* NbW3S6Se2 in Imm2: r2SCAN+D3(BJ) lattice parameter a 3.245 Å, unit-cell parameter b 24.88 Å, c 5.619 Å
* Co2 Sc1 Ti1 in P4/mmm, Sc-site Y (Y_Sc), 1 of 8 replaced: PBEsol lattice parameter a 2.992 Å, c 6.188 Å, doped-site bond distance d_avg, averaged over the 14 nearest neighbours 2.899 Å, relative change in volume per atom 1.361 %
* Ge1 Mg2 N4 Sn1 in Pmn21, Mg-site Au (Au_Mg), 1 of 8 replaced: r2SCAN lattice parameter a 6.550 Å, unit-cell parameter b 5.938 Å, c 5.323 Å, doped-site bond distance d_avg, averaged over the 4 nearest neighbours 2.282 Å, relative change in volume per atom 1.569 %
* fcc silver, Pb on a lattice site (Pb_Ag), 1 of 27 replaced: r2SCAN lattice parameter a 4.136 Å, doped-site bond distance d_avg, averaged over the 12 nearest neighbours 2.978 Å, relative change in volume per atom 2.409 %
* Al1 Co2 Nb2 in C2/m: r2SCAN (remark: doubtful: a label or description may not fit the structure that was computed) lattice parameter a 8.276 Å
* LT-TiPtGe, Ge-site Br (Br_Ge), 1 of 8 replaced: r2SCAN lattice parameter a 5.995 Å, doped-site bond distance d_avg, averaged over the 4 nearest neighbours 2.710 Å, relative change in volume per atom 2.410 %
* Ga4 Mn1 in R-3m, Mn-site Hf (Hf_Mn), 1 of 6 replaced: PBEsol lattice parameter a 7.925 Å, c 4.863 Å, doped-site bond distance d_avg, averaged over the 8 nearest neighbours 2.540 Å, relative change in volume per atom 5.015 %
* Ge1 Se3 Tl2 in P-1, Ge-site B (B_Ge), 1 of 6 replaced: r2SCAN lattice parameter a 6.890 Å, unit-cell parameter b 6.961 Å, c 8.782 Å, doped-site bond distance d_avg, averaged over the 4 nearest neighbours 2.091 Å, relative change in volume per atom -3.365 %